{"compound": "intermetallic NiZnSn8(100) surface", "space_group": "C222", "system": "9.7 Å thick film", "method": "PBEsol", "remark": "doubtful: it includes the strain energy of another functional's geometry", "E_surf [J/m2]": 0.80}
{"compound": "B20 CoGe", "space_group": "P213", "system": "Pt replacing Co (Pt_Co), site fraction 1/16", "method": "PBE", "cell length a [Å]": 4.670, "mean distance between the dopant and its 13 nearest neighbours [Å]": 2.733, "relative change in volume per atom [%]": 2.044}
{"compound": "intermetallic Na2HgSn", "space_group": "F-43m", "system": "Au replacing Hg (Au_Hg), site fraction 1/8", "method": "r²SCAN", "density of states within about 0.4 eV of the Fermi energy [states/eV per atom]": 0.128}
{"compound": "hexagonal Laves phase ZrAl2(10-10) surface", "system": "4.6 Å thick film", "method": "PBEsol", "density of states within about 0.2 eV of the Fermi energy [states/eV per atom]": 0.888}